Calculated properties

tetragonal Pt2Ni3 (space group I4/mmm, tetragonal), Cu replacing Pt, 1 in every 10 substituted
functional: r2SCAN
density of states within about 0.4 eV of the Fermi energy: 1.062 states/eV per atom
spin polarization near EF: -60.68 %
total magnetic moment per cell: 14.17 μ_B
max. atomic spin moment ms: 0.860 μ_B

Ca2InBi5 (space group I4/mmm), neutral Ca-on-In antisite, 32-atom cell
functional: LDA
density of states within about 0.4 eV of the Fermi energy: 0.516 states/eV per atom

hexagonal TiTe2 (space group P63mc, hexagonal)
functional: r2SCAN+D3(BJ)
lattice parameter a: 3.772 Å
lattice constant c: 13.38 Å

trigonal Ti2AgAl3 (space group P3m1, trigonal), (11-20) facet, 7.3 Å thick layer
functional: HSE06
workfunction: 3.78 eV

trigonal ordered Ge0.5Si2.5C (space group P3m1, trigonal), (11-20) facet, 5.0 Å thick layer
functional: PBEsol
calculated Eg: 0.00 eV

K2PtCl6-type Rb2ZrCl6, neutral Zr vacancy, supercell of 36 atoms
functional: mBEEF
total magnetic moment per cell: 4.001 μ_B
max. atomic spin moment ms: 0.495 μ_B

Ba2SrB2O6 (space group R-3m), Si substituting for B, 1 in 8
functional: MS1
total magnetic moment per cell: 1 μ_B
max. atomic spin moment ms: 0.146 μ_B

rhombohedral MoAl5 (space group R-3c, rhombohedral), Cd replacing Mo, 1 in every 8 substituted
functional: PET-MAD-S 1.6 (machine-learned potential)
ΔE_sub: 3.17 eV

monoclinic Ti2Nb4Ni9 (space group Cm, monoclinic)
functional: BEEF-vdW
remark: doubtful: it includes the strain energy of another functional's geometry
formation enthalpy: -0.18 eV/atom

monoclinic ordered Mg0.5Hg0.5Se (space group Cm, monoclinic), (010) facet, 10.7 Å thick layer
functional: HSE03
calculated Eg: 1.98 eV

tetragonal ZnTa2O6 (space group P42/mnm, tetragonal), (001) facet, 9.2 Å thick layer
functional: HSE06
calculated direct band gap: 4.653 eV
measured: bulk ZnTa2O6 (Pbcn): band gap 4.36 eV

orthorhombic ordered BaAl2Si1.5Ge0.5 (space group C222, orthorhombic), As replacing Si (5-fold site), 1 in every 9 substituted
functional: PBEsol
ΔE_sub: -0.19 eV

tetragonal MnFe3CoNi (space group P4mm, tetragonal)
functional: PBEsol
remark: doubtful
lattice parameter a: 2.449 Å
lattice constant c: 10.51 Å
ρ_calc: 8.964 g cm⁻³
mean nearest-neighbour (NN) spacing: 2.446 Å
smallest interatomic separation: 2.441 Å

W3GeSi5 (space group I4mm), (110) surface, 9.1 Å film
functional: PET-MAD-S 1.6 (machine-learned potential)
γ_surf: 2.09 J/m^2

trigonal Cr2TiW2N5 (space group P3m1, trigonal), neutral W vacancy (site 1 of 2), 40-atom cell, μi = μi(pure element)
functional: r2SCAN
remark: doubtful: the cells may be in different spin or electronic states, so their differences needn't come from the stated change
energy of formation: 0.11 eV

monoclinic ordered Cd0.8Zn0.2Se0.2Te0.8 (space group Cm, monoclinic), neutral Te vacancy (site 2 of 4), 30-atom cell, μi = μi(pure element)
functional: MACE-MPA-0 (machine-learned potential)
energy of formation: 2.48 eV

orthorhombic In2BiTe (space group Cmcm, orthorhombic), (001) facet, 15.3 Å thick layer
functional: PBEsol
γ_surf: 0.27 J/m^2

AuCd-type MoPt, (110) facet, 5.8 Å thick layer
functional: PBEsol
calculated Eg: 0.00 eV

orthorhombic ordered Hf0.5Zr0.375Ti0.125 (space group Pmn21, orthorhombic), Na replacing Zr (site 1 of 2), 1 in every 12 substituted
functional: r2SCAN
lattice parameter a: 10.09 Å
unit-cell edge length b: 6.374 Å
lattice constant c: 5.523 Å
mean dopant-site bond length (CN = 12): 3.179 Å
atomic volume change ΔΩ/Ω0: 0.090 %

Ti3SiO8 (space group Pm), Hf substituting for Ti (site 3 of 3), 1 in 6
functional: WC
calculated width of the largest electronic gap close to EF: 2.596 eV
calculated ε(lowest unoccupied) − ε(highest occupied): 2.596 eV

tetragonal NbPdZn2 (space group P4/mmm, tetragonal), (110) facet, 4.1 Å thick layer
functional: PBEsol
calculated Eg: 0.00 eV

orthorhombic WSTe (space group Pmma, orthorhombic), free-standing 2D crystal, layer number N = 1
functional: LDA
conduction band minimum below the vacuum level: 3.69 eV

Ru5CoAl6 (space group P4/mmm), neutral Ru vacancy (site 1 of 3), 24-atom cell
functional: HSE06
density of states within about 0.4 eV of the Fermi energy: 0.490 states/eV per atom

monoclinic CaBiS2Br (space group C2/m, monoclinic), O replacing S (4-fold site), 1 in every 12 substituted
functional: PBEsol
ΔE_sub: -1.26 eV